## solid Ga3(C6H14Sb)3(Me)6 (C6H14Sb has SMILES C[CH](C)[Sb-][CH](C)C), molecular crystal in the P21/c structure, primitive cell of 4 formula units
rev-vdW-DF2 results
mean distance between bonded gallium and carbon atoms: 1.997 Å
mean distance between bonded gallium and antimony atoms: 2.703 Å
shortest intermolecular hydrogen–hydrogen contact distance: 2.10 Å
shortest intermolecular C···H distance: 2.83 Å
shortest intermolecular carbon–carbon contact distance: 3.61 Å

## Ru(0001), with a quarter layer of O in hcp hollows (2×2), Si atom (in H4NSi3; bonded to H and N, and to O and 2 Ru of the surface; one of 2 alike) of reacted trisilylamine (split into H4NSi3 (on O and Ru) and 5 × H (on Ru)), coverage 0.99 per nm²
r2SCAN+rVV10 results
remark: other products may be lower
length of the Si–H bond: 1.48 Å
length of the Si–N bond: 1.93 Å
adsorbate–substrate bond distance d(Si–O): 1.72 Å
minimum Si–Ru bond distance to the substrate: 2.43 Å
longest Si–Ru(surf) bond length: 2.50 Å
Δz above the uppermost heavy atom of the adsorbate-free surface: 0.8 Å

## In-Ga-Zn oxide (amorphous, 2:1:1 metal atomic ratio), Zn atom (bonded to 5 O; to 4 O without the defect; 3.73 Å from the defect) at interstitial H (charge -1; as a hydroxyl; nearest metals Ga at 2.5 Å, Ga at 2.6 Å, In at 2.7 Å, In at 2.7 Å and In at 2.8 Å)
LAK on r2SCAN geometries results
remark: such values missed their lab check; a learned potential made the glass; metals trap two of the electrons, and in HSE06 such forms are almost never as stable as charge +1; includes a lasting rearrangement of the glass
⁶⁷Zn NQCC (C_Q): 18.5 MHz

## Ir(111) slab with a p(2×2) array of O adatoms in threefold fcc positions (¼ monolayer), surface Ir atom (bonded to 9 Ir, and to F of the adsorbate; 1.2 Å below the adsorbate-free surface's top heavy atom; one of 2 alike) beside intact adsorbed MoF6, adsorbed at an areal density of 0.98/nm²
RPBE ΔSCF on r2SCAN+rVV10 geometries results
remark: its lab check passed, but had no case like this; partly dissociated, with a bond stretched by over 18%; a bond of the surface opens
Ir 4f7/2 binding energy (referenced to the Fermi level, calibrated to one measured line): 60.66 eV
Ir 4f7/2 relative binding energy (substrate line set to zero): -0.15 eV

## potarite (PdHg) (P4/mmm), r2SCAN structure
r2SCAN + Boltzmann transport with a constant mean free path results
remark: this method missed its lab check; the bands' parts of the mean Hall coefficient nearly cancel, so unequal scattering could change even its sign
ordinary RH (B ∥ a, B → 0, 295 K): -0.548 ×10⁻¹⁰ m³/C
ordinary part of the weak-field Hall coefficient at 295 K for H//c (RH < 0 if electron-like): 0.562 ×10⁻¹⁰ m³/C
orientationally averaged weak-field ordinary Hall coefficient at 295 K: -0.178 ×10⁻¹⁰ m³/C

## otherwise clean Si(001)-2×1, with one Ge atom just under the site, reaction SiH2Cl* → SiHCl* + H* (decomposition of an adsorbed fragment; the group's H moves to a surface Si atom that is three or more bonds from its site, and its Si atom bonds to a surface Si atom that is two bonds from its site) at the two atoms of one dimer (Si-SiH2Cl and Si-Cl), 2.36 nm² cell
r2SCAN+rVV10 results
remark: a bare dimer is flat rather than buckled in some state; its electronic state is in doubt
zero-point correction to the activation barrier: -0.10 eV

## Sc-substituted AlN in the zinc blende structure, with a Sc cation site fraction of 25%, no applied stress, one SQS realization with cell contents Al36Sc12N48
r2SCAN+rVV10 results
remark: not checked against measurements
energy difference from the wurtzite phase, E − E_wurtzite: 32.5 meV per formula unit

## LuCoGa5 (P4/mmm), cell and coordinates from the r²SCAN meta-GGA
r2SCAN + SOC + Boltzmann transport with a constant mean free path results
remark: the same calculation in r2SCAN missed its lab check; the mean Hall coefficient's sign depends on the scattering that is assumed
ordinary RH (B ∥ a, B → 0, 295 K): 3.21 ×10⁻¹⁰ m³/C
ordinary part of the weak-field Hall coefficient at 295 K for H//c (RH < 0 if electron-like): -2.59 ×10⁻¹⁰ m³/C
orientationally averaged weak-field ordinary Hall coefficient at 295 K: 1.28 ×10⁻¹⁰ m³/C